{"formula": "hydroxylated (-111) surface of monoclinic ZrO2 with 4.5 bridging OH groups per nm²", "case": "S atom (in C6H5S; bonded to C, and to Zr of the surface; accepting an H bond from O) of reacted PhSH (split into C6H5S (on Zr) and H (on O)), surface concentration Γ = 0.75 nm⁻²", "xc": "r²SCAN ΔSCF on r²SCAN+rVV10 geometries", "remark": "its lab check passed, but had no case like this; other products may be lower", "S 2p3/2 core-level binding energy (CLBE, from the surface's pre-adsorption vacuum level, aligned to one measured peak) [eV]": 166.08}